First-principles data

GaAsO4 (space group C2221) by the Bethe-Salpeter equation (on r2SCAN's bands) => total oscillator strength of the first bright excitonic transition 1.52 per nm³, exciton singlet–triplet splitting 354.7 meV, f$_{osc}$ (first bright exciton, optimal polarization) 4.6 per nm³, Bethe-Salpeter binding energy E$_b$ of the first singlet exciton 0.877 eV, energy offset ΔE of the lowest optically bright exciton from the lowest singlet state 571 meV, splitting between the lowest singlet and the first non-dark singlet 209 meV
rubidium zirconium arsenide Rb$_2$ZrAs$_2$ (space group P$\bar{3}$m1, #164) by r2SCAN+rVV10 => E$_f$ -0.69 eV per atom
NaPt$_2$Zn$_3$ intermetallic (space group P6/mmm, #191) by PBE => mean atomic volume 17.8 Å^3/atom
Li$_2$HgSn intermetallic (space group F$\bar{4}$3m, #216) by r2SCAN => calculated density 7.16 g/cm³, E$_{compound}$ − E$_{competing}$ phases 8 meV atom⁻¹, E$_{coh}$ 2.07 eV per atom, density of states at the Fermi energy 0.07 per eV per atom
PtRhSBr$_5$ (space group P$\bar{1}$, #2) by r2SCAN+rVV10 => net magnetic moment μ 0.00 μB per atom
In$_3$AsTe$_2$I$_2$ (space group P3m1, #156) by r2SCAN+rVV10 => net magnetic moment μ 0.00 μB per atom
nickel palladium hydride NiPdH$_2$ (space group P4/mmm, #123) by r2SCAN => mean atomic volume 7.5 Å^3/atom
GeO$_2$ (space group P4$_1$2$_1$2, #92) by r2SCAN+rVV10 => E$_f$ -1.78 eV per atom; vs experiment: GeO2 (hexagonal, P3121): formation enthalpy = -551 kJ/mol (298 K)
RbInSi$_2$S$_6$ (space group I4/mcm, #140) by r2SCAN => net magnetic moment μ 0.00 μB per atom
perite PbBiO$_2$Cl by HSE06 (remark: without LO-TO splitting) => highest optical phonon frequency at Γ 552 cm-1
lithium beryllium nitride LiBeN (space group P4/nmm, #129) by r2SCAN => E$_f$ -0.96 eV per atom
Ag$_3$SCl (space group R3, #146) by r2SCAN+rVV10 => theoretical Kane parameter E$_p$ for the transition across the lowest direct bandgap 1.23 eV, theoretical absorption onset offset E$_{onset}$ − E$_g$ 0.24 eV